Calculated properties

C2H5* + O* → C2H4* + OH* on Mo(111) was studied in RPBE//rev-vdW-DF2, where its activation barrier from reactants adsorbed at infinite separation equals 0.81 eV.